First-principles data

Sc₄CP (C2/c) | r2SCAN | avg. Bader charge (Sc) 1.16 e | avg. Bader charge (C) -2.52 e | avg. Bader charge (P) -2.12 e
Y8GeSi3Te4 (R-3m) | r²SCAN+rVV10 | avg. Bader vol. (Y) 16.5 Å3 | avg. Bader vol. (Ge) 35.5 Å3 | avg. Bader vol. (Si) 35.5 Å3 | avg. Bader vol. (Te) 40.6 Å3